{"formula": "NbZrHf2N4(100) surface", "sg": "I-4m2, no. 119", "case": "11.2 Å thin film", "xc": "DFT-HSE06", "density of states within about 0.2 eV of the Fermi level [states/eV per atom]": 0.288}
{"formula": "AuSn5Sb4", "sg": "I4/mmm", "case": "(100) surface, 4.2 Å film", "xc": "SG4", "remark": "doubtful", "density of states within about 0.2 eV of the Fermi level [states/eV per atom]": 0.506}